DFT results

When HgZn2SbI3 (Pm, No. 6) is calculated with HSE06 hybrid DFT, the enthalpy of formation is -0.49 eV per atom.